Simulation summary

When cubic RbCl (rubidium chloride) (space group #221) is calculated with r²SCAN+rVV10, the square root of the per-axis mean-square displacement (MSD) of Rb at 298 K is 0.144 angstrom and the square root of the per-axis mean-square displacement (MSD) of Cl at 298 K is 0.138 angstrom.

We ran DFT (r2SCAN) on tetragonal CuRu$_{2}$O$_{6}$ (space group #136) and found that its square root of the per-axis mean-square displacement (MSD) of Cu at 298 K is 0.064 angstrom, its square root of the per-axis mean-square displacement (MSD) of Ru at 298 K is 0.054 angstrom and its square root of the per-axis mean-square displacement (MSD) of O at 298 K is 0.077 angstrom.